Calculated properties

According to GGA-PBEsol, β1-ZnNi (uniaxial [100] strain of +3%, laterally clamped) has a near-Fermi-level density of states (DOS, window half-width ≈ 0.2 eV) of 0.316 states/eV per atom, an energy relative to the unstrained structure of 7.154 meV per atom and a uniaxial stress (tension positive) of 6.764 GPa.

At the GGA-PBEsol level, ordered Sn0.4Ge0.3Si0.3 in Imm2 (uniaxial strain ∥ [001]: +0.75%) (remark: doubtful) shows a near-Fermi-level density of states (DOS, window half-width ≈ 0.2 eV) of 0.085 states/eV per atom.